Task: estimate the r²SCAN+rVV10 result for one He atom in bond-switch-generated a-SiO₂ of normal density (single-cell bottleneck in a ring containing 7 silicon and 7 oxygen atoms, center-to-nearest-atom distance 2.42 Å in the pristine glass, closest approach 2.46 Å between He and O) (remark: the glass is a bond-switching model).
Answer: diffusion jump length λ 3.8 angstrom, maximum displacement of any glass atom between the initial and final states of the hop 0.1 angstrom, diffusion barrier of that individual hop from its less stable site, with coarser settings 0.06 eV and migration energy Em for that individual jump from its deeper side, computed with coarser settings 0.07 eV